Simulation summary

Within scalar-relativistic Hartree-Fock, a two-atom system of uncharged Ni and Ru in free space (lowest electronic state found, head-on collision, vs. center-of-mass energy) (remark: not checked against measurements) is found to have a distance of closest approach (at 3 eV) of 1.944 Å, a distance of closest approach (at 10 eV) of 1.614 Å, a distance of closest approach (at 30 eV) of 1.309 Å, a distance of closest approach (at 100 eV) of 1.030 Å, a distance of closest approach (at 300 eV) of 0.809 Å and a distance of closest approach (at 1000 eV) of 0.604 Å.
Within r2SCAN+rVV10, the removal of one surface atom as ZrBr4(g) on initially clean monoclinic ZrO₂(-111) with 1.5 × 10¹⁴ O atoms per cm² replaced, each by 2 Br atoms (1.33 nm^2 surface supercell) (remark: not checked against measurements; an upper bound) is found to have a removal energy (at the easiest site found, with any ligands taken from the surface) of 8.80 eV.
tetragonal Pd₅TlSe (P4/mmm, No. 123) (after r2SCAN structural relaxation) was studied in r2SCAN + Boltzmann transport with a constant mean free path (remark: not checked against measurements), where its transverse orbital magnetoresistance Δρ/ρ (averaged over three axes, with field times mean free path at 100 T nm) equals 1.2 %, its transverse orbital magnetoresistance Δρ/ρ (averaged over three axes, with field times mean free path at 1000 T nm) equals 37 %, its longitudinal orbital magnetoresistance Δρ/ρ (averaged over three axes, with field times mean free path at 100 T nm) equals 0.71 % and its longitudinal orbital magnetoresistance Δρ/ρ (averaged over three axes, with field times mean free path at 1000 T nm) equals 19 %.
Within transition-state theory on HSE06-D3(BJ)//r2SCAN+rVV10, the reaction O-H* + MoCl5 → O-MoCl4* + HCl at a full inhibitor layer of butanethiol (bound by BuSH + OH* → C4H9S* + H2O; 3.3 per nm²), less one molecule per cell, on amorphous HfO₂ surface bearing 6.7 OH groups per nm² (A = 1.19 nm², P = 10 Pa) (remark: not checked against measurements; one patch of a glass that a learned potential made; with estimated vibrations) is found to have a log10 of the reaction probability per collision (400 °C) of 0.0.
An O atom (bonded to 3 Ga at 1.85 to 1.87 Å) in amorphous In-Ga oxide (In:Ga = 1:5) (defect-free, quenched sample 2) was studied in DFT-r2SCAN (remark: such values missed their lab check; a learned potential made the glass), where its quadrupole coupling C_Q of ¹⁷O equals 4.97 MHz and its field-gradient asymmetry η equals 0.06.
Within DFT-r2SCAN, heazlewoodite (nickel subsulfide) (after r2SCAN structural relaxation) is found to have a mean Fermi velocity of 3.77 ×10⁵ m/s.
Within LAK on r2SCAN geometries, an O atom (neighbours Zn at 2.00 Å (which has 4 O), In at 2.11 Å (5 O), In at 2.19 Å (5 O), In at 2.40 Å (6 O); 3.39 Å from the defect) at an O vacancy holding one H (charge +1; as H on metal; the missing O was bonded to 4 In and 1 Zn; nearest metals Zn at 1.9 Å, In at 2.4 Å, In at 2.6 Å, In at 2.8 Å and In at 2.8 Å) in amorphous InZnO_x (In/Zn = 5/1) (remark: such values missed their lab check; a learned potential made the glass) is found to have a quadrupole coupling C_Q of ¹⁷O of -3.34 MHz and a field-gradient asymmetry η of 0.42.
Within a collision-limit estimate on ωB97M(2)//PBE0-D3(BJ), the gas-phase reaction TiCl3(acac) → TiCl3 + acac (acac: acetylacetonato) (remark: not checked against measurements) is found to have a log10 of an upper bound on the high-pressure rate constant in s⁻¹ (200 °C) of -20.9, a log10 of an upper bound on the high-pressure rate constant in s⁻¹ (300 °C) of -13.6 and a log10 of an upper bound on the high-pressure rate constant in s⁻¹ (400 °C) of -8.6.
Within detailed balance with unit sticking on optB88-vdW//rev-vdW-DF2, cyclo[C(CHCH3)CHCHCHCH] adsorbed on Ir(111) (remark: the same calculation in rev-vdW-DF2 missed its lab check on binding energies) is found to have a log10 of the desorption rate constant in s⁻¹ (200 °C) of -16.8, a log10 of the desorption rate constant in s⁻¹ (300 °C) of -10.5 and a log10 of the desorption rate constant in s⁻¹ (400 °C) of -6.0.
Within B2GP-PLYP-D3(BJ)//ωB97X-D3(BJ), the gas-phase dissociative ionization e⁻ + MeCp → C5H4 (SMILES [C]1C=CC=C1) + CH3⁺ + 2 e⁻ (parent molecule: methylcyclopentadienyl radical) (remark: not checked against measurements) is found to have a thermochemical threshold energy at 0 K of 14.23 eV.
Within RPBE//rev-vdW-DF2, CH₃C(O)N* → CH₃CO* + N* on Ni(111) (remark: not checked against measurements) is found to have a reaction energy (each species adsorbed separately) of 0.54 eV.
A Fe interstitial in diamond cubic silicon (Fd-3m, No. 227) was studied in DFT-r2SCAN (remark: a lower state may be missing), where its unpaired electrons (charge +1) equals 3, its unpaired electrons (charge 0) equals 2, its local moment on the Fe atom (charge +1, in its PAW sphere) equals 2.50 μB and its local moment on the Fe atom (charge 0, in its PAW sphere) equals 2.00 μB.
Within ωB97M-V//ωB97X-D3(BJ), the silyl-transfer reaction Hf(CH₃O)₄ + SiH₄ → Hf(CH₃O)₃(SiH₃) + CH₃OH in the gas phase (remark: not checked against measurements) is found to have a reaction enthalpy at 298 K of 159.8 kJ/mol, a Gibbs energy of reaction at 100 °C and 1 bar of 146.4 kJ/mol, a Gibbs energy of reaction at 200 °C and 1 bar of 141.8 kJ/mol, a Gibbs energy of reaction at 300 °C and 1 bar of 137.0 kJ/mol and a Gibbs energy of reaction at 400 °C and 1 bar of 132.0 kJ/mol.
Within HISS, N_O in amorphous In-Ga-Zn-O (In:Ga:Zn = 2:1:1) (O site originally coordinated by Ga (1.87 Å) and two In (2.10 and 2.25 Å)) (remark: a learned potential made the glass; not checked against measurements, and a related check on crystals missed; one site in one model) is found to have a transition level below conduction band (+1/-1) of 0.96 eV and a transition level above valence band (+1/-1) of 2.31 eV.
Within scalar-relativistic Hartree-Fock, a two-atom system of uncharged Hf and Ir in free space (for the lowest-energy unrestricted determinant found) (remark: unlike r2SCAN's) is found to have a net number of unpaired spins (0.6 Å apart) of 3, a net number of unpaired spins (1 Å apart) of 3 and a net number of unpaired spins (1.1 Å apart) of 3.
Within HSE06-D3(BJ)//r2SCAN+rVV10, the etch step (*O)3SiF + HF(g) + MeOH(g) → (*O)2SiF2 + *OH + CH3OH(g) (HF breaking the Si-O back bond, with MeOH as the proton's relay) on low-cristobalite SiO₂(101) carrying 4.9 single silanol (≡Si–OH) sites per nm² (supercell cross-section 1.63 nm²) (remark: not checked against measurements) is found to have a co-adsorption energy of both molecules before reaction (negative if bound) of -1.43 eV, a reaction energy (from the separated reactants to the separated products) of 0.24 eV, a reaction energy (from the separated reactants to the separated products, at the best site found) of -0.32 eV and a reaction energy (from the separated reactants to the adsorbed products, before desorption) of -0.36 eV.
Within DFT-PBEsol, Be-Ti co-doped wurtzite GaN with 16.7% Be and 16.7% Ti on the cation sites (fully relaxed, single Ga₃₂Be₈Ti₈N₄₈ SQS) (remark: the same calculation in r2SCAN+rVV10 missed its lab check) is found to have an optical permittivity perpendicular to c of 6.49 and an optical permittivity along c of 6.83.
Within r2SCAN+rVV10, polar o-HfO₂ with 12.5% of the cations replaced by In and 3.12% of the O sites left vacant as compensation (fully relaxed, single Hf₂₈In₄O₆₂ SQS) is found to have a volume per cation site of 33.43 Å³ and a mean polar displacement of the anions from their fluorite sites of 0.246 Å.
gaseous SnCl(OH) (name: chloro(hydroxo)tin) was studied in ωB97M-V//ωB97X-D3(BJ), where its Sn 5s share of the orbital emptied by vertical ionization equals 32 %, its Cl 3p share of the orbital emptied by vertical ionization equals 30 %, its Sn 5p share of the orbital emptied by vertical ionization equals 20 %, its O 2p share of the orbital emptied by vertical ionization equals 14 % and its root-mean-square radius of the orbital emptied by vertical ionization equals 2.0 Å.
Within DFT-r2SCAN, an O atom (bonded to 1 In, 2 Ga and 1 Zn; 3.18 Å from the defect) at interstitial H (charge -1; as a hydroxyl; nearest metals Ga at 2.4 Å, Zn at 2.8 Å, In at 2.9 Å, Ga at 3.0 Å and Ga at 3.2 Å) in low-density amorphous InGaZnO₄ (5.24 g/cm³) (remark: not checked against measurements; a learned potential made the glass; it may ionize in a larger cell; metals trap two of the electrons, and in HSE06 such forms are almost never as stable as charge +1; includes a lasting rearrangement of the glass; without the cell's charged background, about 0.2 eV higher per unit of positive charge; with the core hole its sign may differ) is found to have an initial-state O 1s binding-energy shift (relative to its element's mean in the defect-free film) of -0.68 eV and an initial-state O 1s binding-energy shift (relative to the same atom without the defect) of -0.19 eV.
Within RPBE on rescaled PBEsol geometries, the [1-11]-oriented step edge on the (110) face of cubic Ta (tantalum) (Im-3m, No. 229) (no reconstruction, monolayer-high, from the (4 3 -1) vicinal surface with 9.4 Å wide terraces) (remark: such dipoles came out smaller than the few measured ones) is found to have a step dipole moment per period (positive if it lowers the work function) of 0.358 D.
the gas-phase dissociative electron attachment e⁻ + GeH3(OiPr) → GeH2(OiPr) + H⁻ was studied in ωB97M-V//ωB97X-D3(BJ) (remark: not checked against measurements), where its thermochemical threshold energy at 0 K equals 2.69 eV.
Within scalar-relativistic r2SCAN, a two-atom system of uncharged S and Co in free space (best candidate found for the electronic ground state) is found to have an energy of the next electron configuration found above the lowest (0.35 Å apart) of 0.69 eV, an energy of the next electron configuration found above the lowest (0.4 Å apart) of 0.98 eV, an energy of the next electron configuration found above the lowest (0.7 Å apart) of 0.94 eV, an energy of the next electron configuration found above the lowest (0.8 Å apart) of 0.95 eV, an energy of the next electron configuration found above the lowest (0.9 Å apart) of 0.27 eV and an energy of the next electron configuration found above the lowest (1 Å apart) of 0.70 eV.
the gas-phase reaction RuF4 → RuF3 + F was studied in PBE0-D3(BJ), where its Ru-F distance to the leaving ligand in the reactant equals 1.836 Å, its total Wiberg-Mayer bond order to the leaving ligand equals 0.72, its relaxed force constant of the bond that breaks equals 455 N/m, its Bader charge on the leaving ligand in the reactant equals -0.56 e and its electronic dissociation energy to unrelaxed fragments equals 365 kJ/mol.
layer-ordered wurtzite ZnO with Mg on 25% of cation sites, filling one basal plane after the next adjacent one (relaxed lattice, Zn₃₆Mg₁₂O₄₈ simulation cell) was studied in r2SCAN+rVV10, where its density equals 5.040 g/cm³, its effective polar phonon frequency (perpendicular to c) equals 427 cm-1 and its effective polar phonon frequency (along c) equals 409 cm-1.
Pbca Hf₀.₅Zr₀.₅O₂ doped with 3.12% Si on the cation sublattice plus 1.56% uncompensated vacancies on the O sublattice (fully relaxed, single Zr₁₆Hf₁₅SiO₆₃ SQS) was studied in DFT-PBEsol (remark: not checked against measurements), where its shortest edge of the pseudocubic cell equals 4.993 Å, its middle edge of the pseudocubic cell equals 5.042 Å and its longest edge of the pseudocubic cell equals 5.220 Å.
Within PBEsol on HSE06 geometries, a Si vacancy (charge 0; 0.6 Å into the Si from the interface; nearest its centre are Si at 1.3 Å, O at 1.4 Å and O at 2.1 Å) in a stack of Si₄O₅N₂/Si(001) (remark: atoms' shifts narrowly missed their lab check; one small model of the interface; atoms move off their sites) is found to have an initial-state Si 2p binding-energy shift caused by the defect (one atom 1.3 Å from the defect's centre) of 1.71 eV, an initial-state O 1s binding-energy shift caused by the defect (one atom 1.4 Å from the defect's centre) of 0.43 eV, an initial-state O 1s binding-energy shift caused by the defect (one atom 2.1 Å from the defect's centre) of 0.10 eV, an initial-state Si 2p binding-energy shift caused by the defect (one atom 2.4 Å from the defect's centre) of 0.09 eV, an initial-state Si 2p binding-energy shift caused by the defect (one atom 2.8 Å from the defect's centre) of 0.55 eV and an initial-state Si 2p binding-energy shift caused by the defect (one atom 3.0 Å from the defect's centre) of 0.44 eV.
Within ωB97X-D3(BJ), gaseous Ge(CF3)⁺ (singlet, rearranged, cation of: (trifluoromethyl)germanium) is found to have a Hirshfeld charge on the Ge atom of 0.78 e.
The reaction MoO2Br* + H2 → MoHO2* + HBr on β-Si3N4(0001) with 6.0 OH and 6.0 NH per nm², carrying the product of O-H* + MoO2Br2 → O-MoO2Br* + HBr (A = 1.50 nm², P = 10 Pa) was studied in transition-state theory on HSE06-D3(BJ)//r2SCAN+rVV10 (remark: not checked against measurements; the reference surface relaxed to a lower form; the slab has a lower form), where its Arrhenius activation energy of the reaction from the adsorbed state (250 °C) equals 1.30 eV, its log10 of the rate constant of the reaction from the adsorbed state in s⁻¹ (250 °C) equals -2.4, its log10 of the reverse rate constant in s⁻¹ (250 °C) equals 9.3, its Arrhenius activation energy of desorption of the gaseous product (250 °C) equals 0.27 eV, its log10 of the rate constant of desorption of the gaseous product in s⁻¹ (250 °C) equals 12.0 and its log10 of the reaction probability per collision (250 °C) equals -15.5.
Within DFT-r2SCAN, the recoil ejection of Cl from the surface of Cu(100), with half a layer of Cl in fourfold hollows (c(2×2)) (T = 0 K, cell area A = 1.01 nm², outward recoil ⊥ surface, outermost Cl bound to 4 substrate Cu atoms) is found to have a mean length of its Cl-Cu bonds to the surface (before the kick) of 2.44 Å, a Bader charge of the kicked Cl (before the kick) of -0.53 e and a mean Bader charge of the Cu bonded to it (before the kick) of 0.25 e.
Within RPBE//PBE0-D3(BJ), the gas-phase reaction Al(N(CH3)2)2(iPr-amd) → Al(CH3CH(CH3)NC(CH3)NCHCH3)(N(CH3)2)2 + CH3 (iPr-amd: N,N'-diisopropylacetamidinate) (remark: not checked against measurements) is found to have a reaction enthalpy at 298 K of 259.6 kJ/mol.
Within DFT-PBEsol, (Mg, La) co-substituted perovskite CaTiO₃ (1 Mg on Ti sites and 2 La on Ca sites per 8 formula units) (minimum-energy configuration among those examined, symmetry P1, at zero applied stress) (remark: not checked against measurements) is found to have a calculated band gap of 2.3 eV.